ClF3 adsorbed on fluorinated anatase TiO2(101), with 5.2 terminal F and 5.2 bridging F per nm² (coverage 0.86 per nm², intact) was studied in r²SCAN+rVV10, where its shortest non-bonded adsorbate Cl to surface F distance equals 2.73 Å and its maximum change in Cl–F bond length upon adsorption equals 0.030 Å.